Task: estimate the WC result for CuPt-ordered In2AsSb (space group #160) (remark: doubtful).
Answer: mean density of states in a window of roughly ±0.2 eV centred on EF 0.033 states/eV per atom

Task: estimate the PBEsol result for a P_Se center in a sheet of In2SeS (on 1 of 9 sublattice sites) (remark: doubtful).
Answer: ionization energy 5.95 eV